Computed values

α-cristobalite SiO2(101) surface with 4.9 single silanol groups per nm², band of the symmetric Si-O stretch of O bonded to two Si (mixed with the motion of the slab's own bonds; skeletal bend at Si bonded to C and three O; one mode per cell) at the reacting site after the step O-H* + SiPh(OMe)3 → O-SiPh(OMe)2* + MeOH, simulation cell of 1.6 nm²
functional: rev-vdW-DF2
remark: such values missed their lab check in r2SCAN+rVV10; the product may have lower forms; less sure, as it couples to atoms that were held
wave number (harmonic): 728 cm⁻¹

clean Si(111)-2×2 with adatoms, band of the antisymmetric Si-H stretch of SiH3 bonded to Si (2 modes per cell) at the reacting site after the step SiH4(g) → SiH3* + H* (at an adatom and the nearest rest atom (bare Si and bare Si)), simulation cell of 1.5 nm²
functional: r2SCAN+rVV10
remark: the product may have lower forms
intensity-weighted centroid of the harmonic frequencies: 2203 cm⁻¹
fundamental frequency in the Morse oscillator model: 2126 cm⁻¹
harmonic wavenumber after deuteration (H → D): 1592 cm⁻¹